Computed values

| compound | space group | method | result |
|---|---|---|---|
| Sr2Cu4Ge3Si | P-4m2 | HSE06 | calculated energy band gap 0.0 eV |
| AlTiIr2 | #139 | r2SCAN | Bader partial charge averaged over Ir sites -1.86 e; Bader partial charge averaged over Ti sites 1.60 e; Bader partial charge averaged over Al sites 2.11 e |
| Mn4YSi2 | #136 | r2SCAN | average spin moment ms per Mn site including the moments it induces 3.41 μ_B |
| YRhAs | P-62m | r2SCAN | N_4d(EF) of Y in states/(eV·Y atom) 0.55; N_4d(EF) of Rh in states/(eV·Rh atom) 0.95; N_4s(EF) of As in states/(eV·As atom) 0.038; N_4p(EF) of As in states/(eV·As atom) 0.30 |
| Hf4InTe8 | #166 | r2SCAN+rVV10 | stiffness matrix element C11 78.4 GPa; stiffness matrix element C12 14.2 GPa; stiffness matrix element C13 6.1 GPa; stiffness matrix element C33 20.9 GPa; stiffness matrix element C44 14.9 GPa; stiffness matrix element C14 -6.2 GPa |
| IrCaGe3 | #107 | r2SCAN | Bader partial charge averaged over Ca sites 1.44 e; Bader partial charge averaged over Ir sites -1.27 e; Bader partial charge averaged over Ge sites -0.06 e |
| CuAg6F12 | #148 | HSE06 | calculated energy band gap 0.2 eV |
| Ti5MoZn2 | I4/mmm | r2SCAN | reflectance at 450 nm 53 %; reflectance at 550 nm 52 %; reflectance at 633 nm 52 %; reflectance at 650 nm 52 % |
| PbCaLi | #187 | r2SCAN | reflectance at 450 nm 55 %; reflectance at 550 nm 51 %; reflectance at 633 nm 46 %; reflectance at 650 nm 46 % |
| La4N2Se3 | #15 | r2SCAN+rVV10 | effective mass of holes in the b direction 1.1 m_e; hole effective mass along the a axis 1.9 m_e; hole effective mass along the c axis 3.1 m_e |
| SnLuLi | #186 | r2SCAN | Lu 5d orbital occupancy per atom 2.1; centroid of the occupied Lu 5d PDOS (EF = 0) -2.12 eV; Lu 4f orbital occupancy per atom 14; centroid of the occupied Lu 4f PDOS (EF = 0) -5.43 eV; Sn 5s orbital occupancy per atom 1.3; centroid of the occupied Sn 5s PDOS (EF = 0) -7.49 eV |
| Sn2PtTi8 | #12 | r2SCAN | calculated SOC-corrected band gap 0.00 eV |
| Ga3Ba2Si | #69 | r2SCAN | wavelength of the dip in R(λ) 510 nm; R at the reflectance dip 38 % |
| AuNiS2 | #166 | r2SCAN with spin–orbit coupling | anisotropy constant K -0.53 MJ/m³; MCA energy -0.23 meV per magnetic atom |
| ZnRuCa | #74 | r2SCAN | minimum Ru–Ru interatomic distance 2.58 Å; Ru–Zn nearest-neighbor distance 2.68 Å; Ca–Zn nearest-neighbor distance 3.05 Å |
| Ca8LaPt6 | R-3 | r2SCAN | mean Ca Bader volume 15.2 Å³; mean La Bader volume 22.5 Å³; mean Pt Bader volume 39.8 Å³ |